First-principles data

LaSc₂Ag₂Sn₂ [R3̄m]; r2SCAN meta-GGA; ε1 at 633 nm: 8.6; imaginary part of the relative permittivity at 633 nm: 21
Zr₂CrNi₉ [P4/mmm]; r2SCAN meta-GGA; ε1 at 633 nm: 3.5; imaginary part of the relative permittivity at 633 nm: 40
Rb₂Mo₃As₃ [P6̄m2]; r²SCAN+rVV10; ε1 at 633 nm: 17; imaginary part of the relative permittivity at 633 nm: 9.0
BaCoAl₆ [P4/mmm]; r2SCAN meta-GGA; ε1 at 633 nm: 4.1; imaginary part of the relative permittivity at 633 nm: 21
CaIrSi3 [I4mm]; r2SCAN meta-GGA; ε1 at 633 nm: -8.9; imaginary part of the relative permittivity at 633 nm: 19
Sr₄AlSn₃ [Pmm2]; r2SCAN meta-GGA; ε1 at 633 nm: 11; imaginary part of the relative permittivity at 633 nm: 13
Fe5Co3 [R-3m]; r2SCAN meta-GGA; ε1 at 633 nm: -0.71; imaginary part of the relative permittivity at 633 nm: 21
rock-salt DyAs; r2SCAN meta-GGA; ε1 at 633 nm: 7.8; imaginary part of the relative permittivity at 633 nm: 10
La₆MgCo₂ [C2/m]; r2SCAN meta-GGA; ε1 at 633 nm: -3.6; imaginary part of the relative permittivity at 633 nm: 24
Ti2W3As4 [Cm]; r2SCAN meta-GGA; ε1 at 633 nm: 5.0; imaginary part of the relative permittivity at 633 nm: 21
YGa3 [P63/mmc]; r2SCAN meta-GGA; ε1 at 633 nm: -7.4; imaginary part of the relative permittivity at 633 nm: 41
Zr₃TiAu₄ [P4mm]; r2SCAN meta-GGA; ε1 at 633 nm: 4.2; imaginary part of the relative permittivity at 633 nm: 26
Ca₄Ir₈P₇ [P2₁/m]; r2SCAN meta-GGA; ε1 at 633 nm: 5.2; imaginary part of the relative permittivity at 633 nm: 16
BaMgPtZn₂ [Imm2]; r2SCAN meta-GGA; ε1 at 633 nm: -12; imaginary part of the relative permittivity at 633 nm: 11
Mg₆PdAg₅ [P2/m]; r2SCAN meta-GGA; ε1 at 633 nm: -11; imaginary part of the relative permittivity at 633 nm: 11
La₂AgZn₃Ga₄ [P4̄m2]; r2SCAN meta-GGA; ε1 at 633 nm: -1.7; imaginary part of the relative permittivity at 633 nm: 23
FeB2 [Pmmn]; r2SCAN meta-GGA; ε1 at 633 nm: 8.2; imaginary part of the relative permittivity at 633 nm: 15
BaPtP [P2₁3]; r2SCAN meta-GGA; ε1 at 633 nm: 9.7; imaginary part of the relative permittivity at 633 nm: 9.9
Y₅S₆ [C2/m]; r2SCAN meta-GGA; ε1 at 633 nm: -1.6; imaginary part of the relative permittivity at 633 nm: 1.4
MnFe [P4/mmm]; r2SCAN meta-GGA; ε1 at 633 nm: 7.0; imaginary part of the relative permittivity at 633 nm: 30
CuGaTiTe₃ [P2₁/m]; r²SCAN+rVV10; ε1 at 633 nm: 10; imaginary part of the relative permittivity at 633 nm: 22
MgAg₃Au₂ [R32]; r2SCAN meta-GGA; ε1 at 633 nm: -20; imaginary part of the relative permittivity at 633 nm: 7.3
Ca₂RhAg₃ [R3̄m]; r2SCAN meta-GGA; ε1 at 633 nm: -6.6; imaginary part of the relative permittivity at 633 nm: 22
Zr4CSe5 [C2/m]; r2SCAN meta-GGA; ε1 at 633 nm: 12; imaginary part of the relative permittivity at 633 nm: 9.5